Calculated properties

## Na2Si2O5 with an amorphous structure, reaction Si-O + H2O → Si-OH + H-O of one molecule with one Si-O bond, for cleavage of an individual 1.57 Å Si–O bond chosen for a low-lying transition state, target Si bearing 4 O, departing O shared by 1 Si and 3 Na at 92°, 100° and 147° to that bond
r2SCAN on r2SCAN+rVV10 geometries results
remark: the same calculation in r2SCAN+rVV10 missed its lab check on reaction energies; a learned potential made the glass; other bonds change too; the search is unsure in glasses with a metal; the attacked bond doesn't fully break
E(product) − E(empty glass) − E(free molecule): -0.62 eV

## atomic F adsorbed on bare rutile TiO2(110), at an adsorbate coverage of 0.87 per square nanometre
r2SCAN+rVV10 results
remark: a self-trapped state could be lower; the gap nearly closes, so it's sensitive to the cell and method
minimum F-Ti distance between adsorbate F and surface Ti: 1.75 Å

## gas-phase reaction Zr(N(CH3)2)4 → Zr(CH3NCH2)(N(CH3)2)2 + HN(CH3)2
ωB97M-V//PBE0-D3(BJ) results
remark: not checked against measurements
ΔrH(298 K): 227.6 kJ mol⁻¹

## polar Pca2₁ phase of Hf0.5Zr0.5O2 with 6.25 cat.% Al and compensating vacancies on 1.56% of O sites, (001) thin film under +2% epitaxial strain, equal biaxial, one Hf15Zr15Al2O63 SQS supercell, single-domain, Cartesian 1 along the longest lattice vector of the polar cell, 3 along +P with fluorite as the zero of polarization
r2SCAN+rVV10 results
remark: not checked against measurements
stiffness coefficient C11: 211 GPa
stiffness coefficient C22: 354 GPa
stiffness coefficient C33: 361 GPa
stiffness coefficient C23: 117 GPa
stiffness coefficient C13: 69 GPa
stiffness coefficient C12: 61 GPa

## amorphous HfO2 surface with an OH density of 6.7 nm⁻², tetrakis(dimethylamido)hafnium adsorbed on a full inhibitor layer of methoxytrimethylsilane (bound by SiMe3(OMe) + H* → SiC3H9* + CH4O; 2.5 per nm²), 1.19 nm² periodic slab, gas held at 10 Pa
transition-state theory on rev-vdW-DF2//r2SCAN+rVV10 results
remark: not checked against measurements; one patch of a glass that a learned potential made; with estimated vibrations
log10 θeq of the intact molecule at 250 °C, neglecting reactions: -9.3

## Mn at the Σ5 (310)[001] symmetric tilt grain boundary in fcc Cu, substituting for Cu, 4.95 solute atoms per nm²
LDA + Landauer transport results
remark: the same calculation in r2SCAN missed its lab check on pure metals' clean boundaries; the functionals differ widely on the added resistance; what a magnetic solute adds depends strongly on the functional; may not be converged
impurity-induced excess boundary resistance (resistance × area): 0.11 fΩ m²
RA: 0.258 fΩ m²
1 − T̄ (T̄ = mean electron transmission probability): 22.8 %
Landauer conductance per unit area: 0.8853 ×10¹⁵ S/m²

## dipolar dissociation (DD) channel e⁻ + FeH(CO)3 → H⁻ + [Fe(CO)3]⁺ + e⁻ (gas phase)
ωB97M-V//ωB97X-D3(BJ) results
remark: not checked against measurements; far from the other functionals
thermochemical threshold at 0 K: 8.52 eV

## calcium- and silicon-codoped wurtzite Al0.75Sc0.25N, with 2.08% and 2.08% of cation sites occupied, respectively, stress-free, Al34Sc12SiCaN48 SQS supercell, one configuration, monodomain
DFT (LDA) results
remark: the same calculation in r2SCAN+rVV10 missed its lab check
d33: 17.9 pm/V
d31: -6.7 pm/V
d15: -3.4 pm/V
film piezoelectric modulus d33,f under substrate clamping, along c: 10.17 pm/V

## an O vacancy near the interface of amorphous SiO2 on amorphous InGaZnO4 (model 2), 4.4 Å into the amorphous InGaZnO4 from interface 2, at a site bonded to 1 Ga + 1 In + 1 Zn
TASK results
remark: one site in one model; the glass itself may hold the carrier; the defect moves or rebonds away from this site; not converged with the cell's size; a lower structure may be missing; the same calculation in HSE06 missed its lab check
defect level (+2/0) above EV of a-InGaZnO4: 2.39 eV

## GeH4 on Si(111) whose top Si atoms each carry one H, coverage 0.87 × 10¹⁴ cm⁻², molecular state
ωB97M-V//r2SCAN+rVV10 results
remark: not checked against measurements
binding energy to the surface (negative if bound): -0.18 eV

## alpha-Ga2O3, point defect As_Ga, μi = μi(pure element) for every species
rev-vdW-DF2 with HSE06 band edges results
remark: not checked against measurements
formation energy (EF = Eg/2): 1.72 eV
favoured charge state with the Fermi energy at the middle of the band gap: 2 e

## stack of fcc copper (111) topped by B32-phase LiAl (110), bottom layer named first, 10:2 surface-cell coincidence, residual strain ≤ 1.2%, close-packed rows at 6° to those of the preceding crystal
DFT-r2SCAN results
remark: this method missed its lab check; an idealized interface
work of adhesion between lower copper and upper LiAl: 2.31 J m-2